1. Si, complex formed by an interstitial C atom and a substitutional Sn impurity ($\mathrm{C_{i}}$–$\mathrm{Sn_{Si}}$), charge 0, Cs symmetry, local vibrational mode: the highest of 3: RPBE at r²SCAN's lattice harmonic wavenumber for a supercell of 64 lattice sites with single-k-point sampling 1048 cm-1
2. β-Si$_3$N$_4$(0001) with 6.0 NH$_2$/nm² and 6.0 NH/nm², band of the rock of NH2 bonded to Si (the lower in wavenumber of 2 such; one mode per cell) at the reacting site after the step N-MoF5* + N2H4 → N-MoF4(NHNH2)* + HF (earlier: MoF6 binds at N-H and loses F as HF; one surface proton had also moved), 1.5 nm² surface cell: rev-vdW-DF2 (remark: such values missed their lab check in r2SCAN+rVV10; the product may have lower forms; less sure, as it couples to atoms that were held) harmonic frequency ω 754 cm-1
3. amorphous SiO2 with 4.1 OH per nm², band of the O-H stretch of hydrogen-bonded OH bonded to Si (the 2nd highest in wavenumber of 3 such; one mode per cell) at the reacting site before the step O-H* + HfCl4 → O-HfCl3* + HCl, 1.5 nm² cell: DFT-PBEsol (remark: such values missed their lab check in r2SCAN+rVV10; one small patch, and a learned potential made the glass) harmonic frequency ω 3331 cm-1
4. monoclinic HfO$_2$, complex formed by an interstitial H atom and substitutional Ta on the Hf site ($\mathrm{H_{i}}$–$\mathrm{Ta_{Hf}}$), charge 0, C1 symmetry, local vibrational mode: the highest of 3, mainly a stretch of Ta-H: PBEsol at r²SCAN's lattice harmonic frequency ω 1780 cm-1
5. 4H-SiC (space group P6$_3$mc), interstitial H atom ($\mathrm{H_{i}}$), 4H polytype, charge -1, C3v symmetry, local vibrational mode: the 2nd highest of 2, 2-fold degenerate: HSE06 at r²SCAN's lattice harmonic wavenumber for a supercell of 96 lattice sites with single-k-point sampling 1462 cm-1
6. ZnGaInO$_4$ (space group P2/m), complex formed by antisite Zn on the Ga sublattice and substitutional N on the O site ($\mathrm{Zn_{Ga}}$–$\mathrm{N_{O}}$), Ga and Zn ordered in rows, charge +3, C1 symmetry, local vibrational mode: the 3rd highest of 3, mostly of atoms other than the defect's N: RPBE at r²SCAN's lattice (remark: its lab check passed, but had no case like this; may lie within the host's longitudinal optical band) harmonic frequency ω 713 cm-1
7. (0001)-oriented α-Al$_2$O$_3$ with a hydroxylated surface (15.3 bridging OH sites/nm²), band of the bend of OH bonded to two Al (the highest in wavenumber of 4 such; one mode per cell) at the reacting site after the step O-H* + O-MoF5* → (O)2MoF4* + HF (earlier: MoF6 binds at O-H and loses F as HF), 1.4 nm² surface cell: DFT-PBEsol (remark: such values missed their lab check in r2SCAN+rVV10; the product may have lower forms) harmonic frequency ω 1063 cm-1